Simulation summary

- 2H-WSe2 [P63/mmc], -1% biaxial strain in the (0001) plane: GW (G0W0 from LDA) (remark: doubtful) calculated bandgap 1.13 eV [measured: unstrained WSe2 (P63/mmc): band gap = 1.2 eV (indirect)]